Calculated properties

According to r²SCAN, a neutral Hf vacancy (next to 4 C and 2 N) in Hf4C3N (Pm-3m) (32-atom cell) has an average outward displacement of the defect's nearest neighbors of 0.108 Å and a largest host-atom relaxation distance of 0.129 Å.
At the GFN1-xTB (tight binding) level, Si5GeC4 (Cm) (remark: doubtful: it relaxed to a cell whose proportions differ from the given one's by over 8%) shows a volume of 13.8 Å³/atom.
According to GGA-PBE, a (111) film of Ag3Au (thickness ≈ 7 Å, Mg substituted for the outermost Ag) has a density of electronic states g(E) within roughly 0.2 eV on either side of the Fermi level of 0.397 states/eV per atom.
According to vdW-DF-cx, Pd5PtGe3 (Amm2) (remark: doubtful: it includes the strain energy of another functional's geometry) has a formation enthalpy of -0.49 eV atom⁻¹.
According to GGA-PBEsol, the (11-20) surface of CsInO2 (P63/mmc) (5.1 Å film) has a calculated E_g of 1.66 eV.
According to GGA-PBE, a sheet of NbS2 has a work function φ of 6.08 eV.
At the GGA-PBEsol level, a (110) slab of CsCl-type IrAl (film 6.3 angstroms in thickness) shows a density of electronic states g(E) within roughly 0.2 eV on either side of the Fermi level of 0.505 states/eV per atom.
At the GGA-PBEsol level, a (100) slab of CoNiB2 (Pmn21) (film 7.4 angstroms in thickness) shows a density of electronic states g(E) within roughly 0.2 eV on either side of the Fermi level of 0.615 states/eV per atom.